Simulation summary

Q: What does rev-vdW-DF2//r2SCAN+rVV10 give for pyridine adsorbed on bare amorphous InGaZnO4 (coverage 0.86 per nm², intact) (remark: not checked against measurements; one small patch, and a learned potential made the glass)?
A: The adsorption energy (negative if bound) is -1.70 eV.

Task: estimate the r2SCAN+rVV10 result for a Mo atom (in C12H31MoN4; bonded to 4 N, and to O of the surface) of reacted Mo(NtBu)2(NMe2)2 (turned into C12H31MoN4 (with H from the slab, on O)) on OH-terminated amorphous SiO2 (4.1 OH nm⁻²) (0.34 nm⁻² coverage) (remark: one small patch, and a learned potential made the glass; the surface is metastable, as it has a lower form; other products may be lower).
Answer: shortest Mo–N bond length 1.74 Å, length of the longest molybdenum–nitrogen bond 2.35 Å, d(Mo–O_surf) 2.08 Å and vertical distance above the highest heavy atom of the adsorbate-free surface 1.2 Å